DFT results

When the carbon-depositing step COH* → OH* + C* on silicon-terminated NiSi2(111) is calculated with RPBE//rev-vdW-DF2 (remark: not checked against measurements), the reaction energy (each species adsorbed separately) is -0.87 eV.
We ran PBEsol ΔSCF on HSE06 geometries on a Zr atom (bonded to 7 O at 2.03 to 2.50 Å; 3.0 Å from the defect's centre; 3.6 Å into the orthorhombic Hf0.5Zr0.5O2 from the interface) at interstitial H (charge +1; 4.0 Å into the orthorhombic Hf0.5Zr0.5O2 from the interface) in a stack of o-phase Hf0.5Zr0.5O2(100) on an amorphous SiO2 layer (remark: atoms' shifts narrowly missed their lab check; one small model of the interface; the alloy is an ordered stand-in) and found that its core-level Zr 3d binding-energy shift (relative to the mean line inside the orthorhombic Hf0.5Zr0.5O2 without the defect) is 0.06 eV, its initial-state part of the Zr 3d shift (relative to the mean line inside the orthorhombic Hf0.5Zr0.5O2 without the defect) is 0.02 eV and its final-state (screening) part of the Zr 3d shift (relative to the mean line inside the orthorhombic Hf0.5Zr0.5O2 without the defect) is 0.04 eV.
We ran RPBE//rev-vdW-DF2 on the reaction ZnCl* → Zn* + Cl* on W(110) (remark: the saddle is mainly another motion than the bond's breaking) and found that its activation barrier from the adsorbed reactant is 0.04 eV.
When the etch step HCl(g) → Cl (on 1 Ga) + H (on 1 N) (HCl splitting its H-Cl bond, starting over Ga and N) on bare (10-10) surface of GaN (0.99 nm² cell) is calculated with r2SCAN+rVV10 (remark: not checked against measurements; no saddle was found), the activation barrier (from the start of the path) is 0.00 eV.